Calculated properties

Co1 Cr1 N2 (P6_3mc, #186)
functional: r2SCAN meta-GGA
remark: doubtful: the cells may be in different spin or electronic states, so their differences needn't come from the stated change; without LO-TO splitting
highest-frequency Γ mode without LO–TO splitting: 860 cm-1